Calculated properties

Task: estimate the PBEsol result for the double perovskite Ca₂FeReO₆ (010) surface (d_slab = 11.1 Å) (remark: doubtful: differences from other cells or methods may come from unequal k-meshes, smearings or other settings).
Answer: largest local spin magnetic moment μ_spin 3.257 μ_B

Q: What does r²SCAN+SOC give for V_Si[0] (site 2 of 2) in Ba₂ZnSi₃ [No. 69] (24-atom simulation cell)?
A: The D(E) averaged from about 0.4 eV below to about 0.4 eV above EF is 0.436 states/eV per atom.

Q: What does PBEsol+D3(BJ) give for In_Hg in ordered Cd₀.₂₅Hg₀.₂₅Zn₀.₅Se [No. 25] (substitution level 1/4) (remark: doubtful: it includes the strain energy of another functional's geometry)?
A: The ΔE_sub is 0.14 eV.

Task: estimate the HSE06 result for SrCaAg [No. 12].
Answer: theoretical energy band gap 0.00 eV

Task: estimate the HSE06 result for RhIrPt2 [F222].
Answer: theoretical energy band gap 0.00 eV

Task: estimate the r2SCAN result for the YO₂ (010) surface [No. 12] (d_slab = 3.7 Å).
Answer: ionisation energy 4.86 eV

Task: estimate the GAM result for HfTi₅N₅ [No. 12].
Answer: D(E) averaged from about 0.4 eV below to about 0.4 eV above EF 0.487 states/eV per atom

Q: What does r2SCAN give for Oᵢ[0] in Hg₃SeTe₂ [No. 156] (36-atom simulation cell)?
A: The maximum host-atom displacement is 0.644 Å.

Task: estimate the MS-B86bl result for ordered Cd₀.₂Zn₀.₈S₀.₄Te₀.₆ [No. 8].
Answer: theoretical widest gap in the density of states around EF 0.721 eV and theoretical gap between the highest occupied and lowest unoccupied levels 0.721 eV

Q: What does WC give for the ordered AgCl₀.₅Br₀.₅ (010) surface [No. 42] (d_slab = 11.8 Å)?
A: The ionisation energy is 5.99 eV.

Q: What does vdW-DF3-opt2 give for Sr3AuIn3Ge2 [P-62m]?
A: The D(E) averaged from about 0.2 eV below to about 0.2 eV above EF is 0.242 states/eV per atom.

Task: estimate the MACE-MPA-0 (machine-learned potential) result for Zr₂Ti₂CrN₅ [No. 139].
Answer: Voigt–Reuss–Hill shear modulus 118.0 GPa, Hill-averaged Young's modulus 305.9 GPa, c11 418.0 GPa, c12 208.7 GPa, c13 138.0 GPa and c33 451.5 GPa

Task: estimate the TM result for the (001) surface of RbO4I [I41/a] (12.9 Å film).
Answer: ionisation energy 7.70 eV

Q: What does PET-MAD-S 1.6 (machine-learned potential) give for P_Bi (site 2 of 2) in La₆As₂SbBi₃ [No. 2] (substitution level 1/9)?
A: The ΔE_sub is -0.68 eV.

Task: estimate the r2SCAN result for the Fe₄Co₃ (100) surface [No. 139] (d_slab = 4.2 Å).
Answer: magnetization M 2.57 μ_B/atom

Task: estimate the PBEsol result for Cu_Ge in MnGaGe [No. 129] (substitution level 1/8) (remark: doubtful).
Answer: net spin magnetic moment per cell 14.88 μ_B

Task: estimate the r2SCAN result for a neutral Se-on-Cu antisite in Cu2SiSe3 [Imm2] (30-atom cell).
Answer: average outward movement of the atoms coordinating the defect site 0.342 Å and maximum host-atom displacement 0.893 Å

Q: What does vdW-DF3-opt1 give for V_Rh[0] (site 2 of 3) in La₂Rh₄ZnGa₃ [No. 115] (30-atom host supercell, chemical potentials taken from the elemental phases) (remark: doubtful: it includes the strain energy of another functional's geometry)?
A: The E_form is 1.80 eV.

Task: estimate the PBEsol result for the (110) surface of HfPt2Au [P4/mmm] (4.9 Å film) (remark: doubtful).
Answer: electron work function 4.71 eV

Q: What does HSE06 give for Hf₄Ti₄NiPd₃ [No. 6]?
A: The theoretical energy band gap is 0.00 eV.

Q: What does HSE06+D3(BJ) give for Pb substituting for Sb (site 2 of 2) in MgSb4Te7 [P-3m1] (1 in 12) (remark: doubtful: the k-mesh, or the interpolation on it, may be too coarse)?
A: The theoretical widest gap in the density of states around EF is 0.465 eV.

Task: estimate the PBEsol result for the UCuC₂ (100) surface [No. 129] (d_slab = 5.2 Å).
Answer: electron work function 3.51 eV

Q: What does HSE06 give for Ba₄PoI₄ [No. 12]?
A: The theoretical energy band gap is 0.00 eV.

Task: estimate the HISS result for Ta_Al in β-silver aluminate (substitution level 1/8).
Answer: theoretical gap between the highest occupied and lowest unoccupied levels 1.817 eV

Task: estimate the PET-OMat-S (machine-learned potential) result for S_C in Sc₃C₂ [No. 164] (substitution level 1/14).
Answer: ΔE_sub -2.92 eV

Q: What does r²SCAN+rVV10 give for the CoPTe (010) surface [No. 14] (d_slab = 11.5 Å)?
A: The E_vac − E_CBM is 4.88 eV.

Q: What does PET-OMat-S (machine-learned potential) give for Pd_Mg[0] in MgPd₄Sb [No. 12] (36-atom host supercell, chemical potentials taken from the elemental phases)?
A: The E_form is 1.11 eV.

Q: What does PBEsol give for Ir₄Cu₃Ni [No. 42]?
A: The D(E) averaged from about 0.4 eV below to about 0.4 eV above EF is 1.005 states/eV per atom and the ΔE_mix vs. Pmmn IrNi and Pmmn IrCu is 8.051 meV atom⁻¹.

Task: estimate the PBEsol result for HgSn₃SbP [No. 11].
Answer: minimum nearest-neighbour distance 2.631 Å

Task: estimate the r²SCAN+D3(BJ)-ATM result for ordered In₀.₄Al₀.₆P₀.₆As₀.₄ [No. 44].
Answer: formation energy per atom -0.54 eV/atom

Task: estimate the PBEsol result for the ordered In₀.₇₅Ga₀.₂₅P₀.₅Sb₀.₅ (112̄0) surface [No. 160] (d_slab = 8.6 Å).
Answer: surface energy per unit area 0.50 J m⁻²

Q: What does PBEsol give for the SrCuBiSe₃ (010) surface [No. 11] (d_slab = 8.2 Å)?
A: The E_vac − E_CBM is 3.55 eV.